Computed values

crystal & system & method & remark & result \\
\hline
normal-density amorphous SiO$_{2}$ generated by bond switching & one He atom, one amorphous cell, at its Si8O8 ring bottleneck, nearest atom 2.12 Å from the center in the gas-free matrix, minimum penetrant–matrix distance He–O 2.34 Å & r2SCAN+rVV10 & this method missed its lab check on average over such films; the glass is a bond-switching model & E$_{TS}$ − E$_{gas}$ for permeation (TS: highest point of the easiest path through the glass, gas: free-gas reference state) 0.20 eV; diffusion barrier (highest point on the lowest-barrier path through the glass, relative to the lowest-energy site) 0.24 eV; zero-point contribution to the permeation barrier 0.04 eV \\
organosilica glass (SiCOH) with Si:CH3 = 3:2 (model composition Si$_{27}$C$_{18}$O$_{45}$H$_{54}$) & one N2 molecule, in the limiting constriction of one cell, whose centre lies 2 Å from the nearest atom of the undistorted network, shortest contact 2.61 Å for N···H & PBE0-D3(BJ) on r2SCAN+rVV10 geometries & not checked against measurements; the glass is a bond-switching model; the top is approximate, as no saddle converged & E$_{TS}$ − E$_{gas}$ for permeation (TS: highest point of the easiest path through the glass, gas: free-gas reference state) 0.05 eV; diffusion barrier (highest point on the lowest-barrier path through the glass, relative to the lowest-energy site) 0.32 eV \\